DFT results

bare (100) face of TiN, Cl atom (bonded to Si, and to Ti of the surface; one of 2 alike) of intact adsorbed SiMe2Cl2, adsorbed at an areal density of 0.86/nm² by PBEsol ΔSCF on r2SCAN+rVV10 geometries (remark: its lab check passed, but had no case like this; partly dissociated, with a bond stretched by over 18%; at best metastable, as a reacted form is lower) => Cl 2p3/2 core-level binding energy (CLBE, Fermi-level reference, aligned to one measured peak) 199.22 eV